Simulation summary

We ran SevenNet-l3i5 (machine-learned potential) on MnCo2Se4 (C2/m) and found that its formation energy is -0.32 eV atom⁻¹.
We ran LDA on CsSrCaO6Cl (R3) (remark: doubtful: it includes the strain energy of another functional's geometry) and found that its formation energy is -1.66 eV atom⁻¹.
When orthorhombic KNp$_2$Se$_6$ (potassium neptunium selenide) (No. 71) is calculated with LDA (remark: doubtful: it includes the strain energy of another functional's geometry), the formation energy is -0.88 eV atom⁻¹.
When tetragonal MgSc$_2$ZrO (magnesium scandium zirconium oxide) (No. 123) is calculated with PBEsol, the formation energy is -1.25 eV atom⁻¹.
We ran AM05 on Ga2SSe2 (C2/m) and found that its formation energy is -0.51 eV atom⁻¹.
When rhombohedral Ni-Pd-In compound Ni$_2$PdIn$_4$ (No. 166) is calculated with r2SCAN, the formation energy is -0.18 eV atom⁻¹.
When trigonal BiGaTeO$_6$ (No. 149) is calculated with RPA@r2SCAN, the formation energy is -1.52 eV atom⁻¹.
When MgLaNi2Bi2 (P-3m1) is calculated with PBEsol, the formation energy is -0.41 eV atom⁻¹.
We ran PBEsol on orthorhombic Mo-Pt compound MoPt$_3$ (No. 59) and found that its formation energy is -0.31 eV atom⁻¹.
When tetragonal K$_2$HfClBr$_5$ (No. 107) is calculated with r2SCAN, the formation energy is -2.00 eV atom⁻¹.
When trigonal CrVMoN$_3$ (chromium vanadium molybdenum nitride) (No. 156) is calculated with WC (remark: doubtful: it includes the strain energy of another functional's geometry), the formation energy is -0.70 eV atom⁻¹.
We ran MACE-MPA-0 (machine-learned potential) on La2Mg5Zn3 (C2) and found that its formation energy is -0.10 eV atom⁻¹.